Ba2AgGe (P21/m) by DFT-r2SCAN → real dielectric function ε_1(633 nm) 2.7, imaginary part of the relative permittivity at 633 nm 11
C10H15ClN4O2S (P-1) by r2SCAN+rVV10 → absolute value of the nuclear quadrupole coupling constant of chlorine 7.97 MHz, position of the highest-frequency peak in the chlorine NQR spectrum 4.36 MHz
Ca2ThNpN4 (P2/m) by DFT-r2SCAN → hole mass parallel to the c-axis 0.48 m₀, m_h* along b 0.63 m₀
Rh3Bi2As2 (P21/c) by DFT-r2SCAN → enthalpy of formation -0.34 eV per atom